Computed values

Al1 Sb8 Tl7 (F4̄3m) / r2SCAN+rVV10 / total magnetic moment per atom 0.0 μ_B/atom
Al4 Ca1 Ir1 Si2 (P4/mmm) / r2SCAN / total magnetic moment per atom 0.0 μ_B/atom
Ru2 Y1 Zr1 (P4/mmm) / PBEsol / total magnetic moment per atom 0.0 μ_B/atom
K2In2Te3 (C2/m) / r2SCAN+rVV10 / total magnetic moment per atom 0.0 μ_B/atom